[DFT-PBEsol] KHg2PSe4 (I222) (remark: doubtful): hole conductivity effective mass (directional harmonic mean) = 0.363 m_e
[TASK] Ga5NPAs3 (Imm2): hole conductivity effective mass (directional harmonic mean) = 0.185 m_e